DFT results

At the rev-vdW-DF2 level, Al6 Mg1 Sc1 (P4/mmm, No. 123) shows an electronic DOS in a window of about ±0.2 eV centered on the Fermi energy of 0.415 states/eV per atom.
According to PET-MAD-S 1.6 (machine-learned potential), Au1 F6 Hf1 (Fm-3m, No. 225) has a formation energy of -2.8 eV/atom.
According to HSE06 hybrid DFT, Al2 Co3 Ir2 Pt1 (Pmmm, No. 47) (+1% biaxial strain in the (001) plane, other dimensions held) has an electronic DOS in a window of about ±0.2 eV centered on the Fermi energy of 0.255 states/eV per atom, a spin polarisation of the electronic states near the Fermi level of -26.44 % and a max. atomic spin moment ms of 2.163 Bohr magnetons.
At the WC level, NiAs-type AlP (P63/mmc) (-2.25% biaxial strain in the (11-20) plane, other dimensions held) shows an electronic DOS in a window of about ±0.2 eV centered on the Fermi energy of 0.138 states/eV per atom.
At the vdW-DF level, Pt1 Ta2 Te6 (C2/m, No. 12) (at 0.5 GPa) shows an electronic DOS in a window of about ±0.2 eV centered on the Fermi energy of 0.456 states/eV per atom.
At the GGA-PBEsol level, Al1 Cr3 Mn2 S8 (R-3m, No. 166) shows an atomic volume of 17 A^3/atom.
At the GGA-PBEsol level, Mo1 Ni7 (Fm-3m, No. 225) shows a formation energy of 0.0 eV/atom.
At the GGA-PBEsol level, orthorhombic MnAl₆ shows an atomic volume of 15 A^3/atom.